crystal & symmetry & system & method & remark & result \\
\hline
amorphous InGaZnO4 slab bearing 6.9 OH per square nanometer of surface & - & band of the antisymmetric deformation of CH3 bonded to C (4 modes per cell) at the reacting site before the step O-AlMe(OiPr)* + H2O → O-Al(OH)(OiPr)* + CH4 (earlier: AlMe2(OiPr) monomer binds at O-H and loses Me as CH4), cell area 1.2 nm² & rev-vdW-DF2 & such values missed their lab check in r2SCAN+rVV10; one small patch, and a learned potential made the glass & intensity-weighted average harmonic wavenumber 1442 cm⁻¹ \\
α-quartz SiO2(0001) (9.7 geminal silanols nm⁻²) & - & band of the Si-O stretch of OH bonded to Si (3 modes per cell) at the reacting site before the step O-H* + SiMe3(NMe2) → O-SiMe3* + HNMe2, cell area 1.4 nm² & DFT-PBEsol & such values missed their lab check in r2SCAN+rVV10; less sure, as it couples to atoms that were held & intensity-weighted average harmonic wavenumber 906 cm⁻¹ \\
(0001) surface of β-Si3N4 bearing 6.0 NH2 and 6.0 NH per square nanometer & - & band of the symmetric N-H stretch of NH2 bonded to Si (one mode per cell) at the reacting site after the step N-H* + HfCl4 → N-HfCl3* + HCl, cell area 1.5 nm² & r²SCAN+rVV10 & such values missed their lab check in r2SCAN+rVV10; the product may have lower forms & ω_harm 3550 cm⁻¹; band position with Morse anharmonic correction 3392 cm⁻¹; ω_harm (D in place of H) 2568 cm⁻¹ \\
alpha-tin monoxide & P4/nmm, tetragonal & complex of a H interstitial defect and a Sn vacancy defect (H_{i}–v_{Sn}), charge -1, C1 but nearly Cs symmetry, local vibrational mode: the highest of 3, mainly a stretch of O-H & DFT-r2SCAN & - & harmonic vibrational wavenumber 3649 cm⁻¹; harmonic vibrational frequency of the deuterated defect (H → D) 2655 cm⁻¹; harmonic vibrational frequency with ¹⁸O substituted for ¹⁶O at an O site 0.97 Å from the defect H atom 3638 cm⁻¹ \\
hexagonal La2O3 & P-3m1 & Ge on La's site next to interstitial H, charge +2, C1 symmetry, local vibrational mode: the 2nd highest of 3 found about its light atoms, a bend or wag of H across its bond to O & HSE06 at r²SCAN's lattice & - & harmonic vibrational wavenumber 877 cm⁻¹ \\
beta-gallium oxide & - & complex of a Ga self-interstitial and a C substitutional on O (Ga_{i}–C_{O}), charge +3, at a 3-fold site of O, C1 symmetry, local vibrational mode: the only one found about its light atoms & RPBE at r²SCAN's lattice & its lab check passed, but had no case like this & harmonic vibrational wavenumber 874 cm⁻¹ \\
MgO (magnesium oxide) & Fm-3m, cubic & complex of a H interstitial defect and a F substitutional on O (H_{i}–F_{O}), charge 0, C3v symmetry, local vibrational mode: the highest of 2, 2-fold degenerate & RPBE at r²SCAN's lattice & - & harmonic vibrational wavenumber 1654 cm⁻¹ \\
polar orthorhombic hafnium oxide & Pca2_1, orthorhombic & complex of a N substitutional on O and a Mg substitutional on Hf (N_{O}–Mg_{Hf}), charge +2, at a 3-fold site of O, C1 symmetry, local vibrational mode: the highest of 2 & PBEsol at r²SCAN's lattice & its lab check passed, but had no case like this & harmonic vibrational wavenumber 1115 cm⁻¹ \\
B4 zinc oxide & - & complex of a Na substitutional on Zn and a N substitutional on O (Na_{Zn}–N_{O}), charge +4, C1 symmetry, local vibrational mode: the 2nd highest of 5 found about its light atoms, mainly a stretch of O-N & HSE06 at r²SCAN's lattice & its lab check passed, but had no case like this; further local modes may be missing & harmonic vibrational wavenumber 1372 cm⁻¹ \\
diamond-cubic germanium & - & complex of substitutional N and substitutional Al (N_{Ge}–Al_{Ge}), at the measured lattice, charge -2, Cs symmetry, local vibrational mode: the 3rd highest of 5 & DFT-HSE06 & the cell may be too small & harmonic vibrational frequency (64-site supercell, single k-point) 351 cm⁻¹ \\
bare Ir(111) & - & band of the umbrella of CH3 bonded to Al (one mode per cell) at the reacting site before the step Cl* + AlMe2* → AlMe2Cl (earlier: AlMe2Cl monomer dissociates at its bond to Cl), 1.0 nm² cell & rev-vdW-DF2 & such values missed their lab check in r2SCAN+rVV10 & ω_harm 1164 cm⁻¹ \\
C-type yttrium oxide & - & complex of a N substitutional on O and a Hf substitutional on Y (N_{O}–Hf_{Y}), charge -1, C1 symmetry, local vibrational mode: the only one, mainly a stretch of Hf-N & HSE06 at r²SCAN's lattice & its lab check passed, but had no case like this & harmonic vibrational wavenumber 724 cm⁻¹ \\